LDA predicts that tetragonal CuNiO2 (I4_122) (+2% biaxial strain in the (100) plane) has an electronic DOS in a window of about ±0.2 eV centered on the Fermi energy of 0.686 states/eV per atom.
r²SCAN predicts that hexagonal PtNi3Si2 (P-6m2) has an electronic DOS in a window of about ±0.2 eV centered on the Fermi energy of 0.535 states/eV per atom.
PBEsol predicts that Ca8Pt (Fm-3m) (on the lattice of Ca8Co) (remark: doubtful) has an electronic DOS in a window of about ±0.2 eV centered on the Fermi energy of 0.931 states/eV per atom.
LDA gives monoclinic Ta2Co7 (C2/m) an electronic DOS in a window of about ±0.2 eV centered on the Fermi energy of 1.453 states/eV per atom, an electron spin polarization in an energy window around E_F of -48.50 % and a maximum atom-resolved spin moment of 0.938 Bohr magnetons.
PBEsol predicts that InGeP (Cm) has an electronic DOS in a window of about ±0.2 eV centered on the Fermi energy of 0.377 states/eV per atom.
PBEsol gives tetragonal ScCu2Co (P4/mmm) an electronic DOS in a window of about ±0.2 eV centered on the Fermi energy of 0.220 states/eV per atom and an average band velocity magnitude at E_F of 3.612 10⁵ m/s.
MS-PBEl predicts that Nb2Se3 (P21/m) (+4.5% shear strain between [001] and [010]) has an electronic DOS in a window of about ±0.2 eV centered on the Fermi energy of 0.471 states/eV per atom.
r2SCAN-L gives YPd2Al (P63/mmc) (+2% biaxial strain in the (0001) plane, other dimensions held) an electronic DOS in a window of about ±0.2 eV centered on the Fermi energy of 0.583 states/eV per atom, a strain-induced change in total energy of 11.05 meV per atom and a mean biaxial stress (tension positive) of 4.708 GPa.
rev-vdW-DF2 predicts that monoclinic Zr2VS4Te2 (Cm) has an electronic DOS in a window of about ±0.2 eV centered on the Fermi energy of 0.494 states/eV per atom, an electron spin polarization in an energy window around E_F of 73.12 % and a maximum atom-resolved spin moment of 1.154 Bohr magnetons.
HSE06 predicts that monoclinic ordered InZrSe1.5S1.5 (Pm) (+2% biaxial strain in the (001) plane) has an electronic DOS in a window of about ±0.2 eV centered on the Fermi energy of 0.477 states/eV per atom and a mean biaxial stress (tension positive) of 1.510 GPa.
PBEsol predicts that Ca8Co (Fm-3m) (-0.75% uniaxial strain along [110]) (remark: doubtful) has an electronic DOS in a window of about ±0.2 eV centered on the Fermi energy of 0.779 states/eV per atom.
EV93 gives tetragonal Sc5P4S (I4/mmm) (at 6 GPa) an electronic DOS in a window of about ±0.2 eV centered on the Fermi energy of 0.193 states/eV per atom.
PBEsol+SOC gives tetragonal TaMn2P2 (I4/mmm) an electronic DOS in a window of about ±0.2 eV centered on the Fermi energy of 0.929 states/eV per atom.
SCAN+rVV10 gives rhombohedral Fe4CoIn2 (R-3m) (+1.5% uniaxial strain along [0001]) an electronic DOS in a window of about ±0.2 eV centered on the Fermi energy of 0.593 states/eV per atom, an electron spin polarization in an energy window around E_F of -39.58 % and a maximum atom-resolved spin moment of 2.692 Bohr magnetons.
r²SCAN gives TaZn7 (Fm-3m) an electronic DOS in a window of about ±0.2 eV centered on the Fermi energy of 0.251 states/eV per atom.
PBEsol predicts that orthorhombic Ta7W (Cmmm) (-1% uniaxial strain along [100]) has an electronic DOS in a window of about ±0.2 eV centered on the Fermi energy of 1.153 states/eV per atom, a strain-induced change in total energy of 0.951 meV per atom and a uniaxial tensile stress (negative in compression) of -1.705 GPa.